Calculated properties

| Formula | Space group | System | Theory | Remark | Result |
|---|---|---|---|---|---|
| B1 Br5 Sc2 Y2 | No. 12 | - | r²SCAN | - | density of states within about 0.4 eV of the Fermi level 0.387 states/eV per atom |
| MoAgCl6 | R-3 | Ta substituting for Mo, 1 in 4 | LDA | - | density of states within about 0.4 eV of the Fermi level 0.450 states/eV per atom; spin polarisation near the Fermi level 51.75 %; net spin moment of the cell 2.985 μB; largest spin moment on one atom 0.765 μB |
| Ge1 Sb1 Te3 | - | sulfur on the tellurium site (next to 1 Ge and 2 Sb) in a sheet, 16.7% S doping | r²SCAN | - | density of states within about 0.4 eV of the Fermi level 0.435 states/eV per atom |
| Ni2 Y1 Zn3 | No. 191 | neutral yttrium on the nickel site, cell size N_atoms = 36 | r²SCAN | - | density of states within about 0.4 eV of the Fermi level 0.532 states/eV per atom |
| tetragonal Nb4N3 | - | yttrium on the niobium site (5-fold site), 1 out of 20 | r²SCAN | - | density of states within about 0.4 eV of the Fermi level 0.393 states/eV per atom |
| Al3 Ir1 Pd2 Y3 | No. 157 | neutral aluminum on the yttrium site, cell size N_atoms = 27 | HSE12s | - | density of states within about 0.4 eV of the Fermi level 0.532 states/eV per atom |
| Mo4 Nb3 W1 | No. 123 | vanadium on the tungsten site, 1 out of 4 | r²SCAN | - | density of states within about 0.4 eV of the Fermi level 0.586 states/eV per atom |
| Ag1 Ca2 Ge3 Zn4 | No. 115 | neutral germanium-site vacancy (5-fold site), cell size N_atoms = 30 | LDA | - | density of states within about 0.4 eV of the Fermi level 0.271 states/eV per atom |
| Ir9 Ta2 Zr1 | No. 123 | neutral iridium-site vacancy (site 4 of 4), cell size N_atoms = 24 | r2SCAN+SOC | - | density of states within about 0.4 eV of the Fermi level 0.581 states/eV per atom |
| Au1 Hf2 Ta1 | No. 123 | molybdenum on the tantalum site, 1 out of 8 | mTASK | - | density of states within about 0.4 eV of the Fermi level 0.806 states/eV per atom |
| Al1 C2 Cr1 Ti4 | No. 187 | - | r²SCAN | - | density of states within about 0.4 eV of the Fermi level 0.519 states/eV per atom; spin polarisation near the Fermi level 15.85 %; largest spin moment on one atom 3.133 μB |
| Hf4O | C2/c | W substituting for Hf (14-fold site), 1 in 24 | r²SCAN | - | density of states within about 0.4 eV of the Fermi level 0.556 states/eV per atom |
| C5 Mo1 W4 | No. 187 | titanium on the tungsten site (site 1 of 2), 1 out of 16 | HSEsol | - | density of states within about 0.4 eV of the Fermi level 0.181 states/eV per atom |
| Mo3 Ta3 W2 | No. 166 | niobium on the tantalum site, 1 out of 12 | v2-sregTM | - | density of states within about 0.4 eV of the Fermi level 0.563 states/eV per atom |
| Pd3Ni | P4/mmm | neutral Ni vacancy, 32-atom cell | r²SCAN | - | density of states within about 0.4 eV of the Fermi level 1.011 states/eV per atom; spin polarisation near the Fermi level -47.40 %; net spin moment of the cell 14.17 μB; largest spin moment on one atom 1.130 μB |
| Mo1 Ta6 | No. 166 | niobium on the tantalum site (next to 3 Mo and 11 Ta), 1 out of 24 | rev-vdW-DF2 | - | density of states within about 0.4 eV of the Fermi level 1.185 states/eV per atom |
| VMo2NbSe8 | P-6m2 | Cl substituting for Se (site 4 of 4), 1 in 24 | rVV10 | doubtful | density of states within about 0.4 eV of the Fermi level 0.326 states/eV per atom; spin polarisation near the Fermi level -13.84 %; net spin moment of the cell 2.775 μB |
| Au3Al2 | R-3m | - | r2SCAN+SOC | - | density of states within about 0.4 eV of the Fermi level 0.311 states/eV per atom |
| Nb2MoRu4Ag | P4/mmm | Pd substituting for Ag, 1 in 4 | PBEsol | - | density of states within about 0.4 eV of the Fermi level 0.938 states/eV per atom |
| Ni3 Pd2 | No. 6 | - | AM05 | - | density of states within about 0.4 eV of the Fermi level 1.542 states/eV per atom; spin polarisation near the Fermi level -61.72 %; largest spin moment on one atom 0.764 μB |
| Ge1 Se11 Ta6 | No. 157 | intermediate pair | rVV10 | - | density of states within about 0.4 eV of the Fermi level 0.728 states/eV per atom; interaction energy of the pair (negative for attraction) -0.055 eV |
| O8 Ti1 V3 | No. 1 | aluminum on the vanadium site (site 1 of 3), 1 out of 9 | r²SCAN | doubtful: the average over energy may be far from the value at the Fermi level itself, and can even change the other way | density of states within about 0.4 eV of the Fermi level 0.185 states/eV per atom; spin polarisation near the Fermi level 98.79 % |
| AgCrTeF2 | P2/m | S substituting for F, 1 in 12 | HSE06 | - | density of states within about 0.4 eV of the Fermi level 0.165 states/eV per atom; spin polarisation near the Fermi level 39.10 %; net spin moment of the cell 19.56 μB; largest spin moment on one atom 2.947 μB |
| NbVGe2Sb2 | P4mm | neutral Sb-on-V antisite, 24-atom cell | LDA | - | density of states within about 0.4 eV of the Fermi level 0.490 states/eV per atom |